DFT results

- ZrCp(NMe2)3 adsorbed on fluorinated monoclinic HfO2(001), with 7.6 bridging F per nm², molecular adsorption, coverage 0.95 nm⁻²: HSE06-D3//r2SCAN+rVV10 (remark: not checked against measurements; one of several forms of this termination; the surface is metastable, as it has a lower form) electronic adsorption energy ΔE_ads, exothermic negative -2.54 eV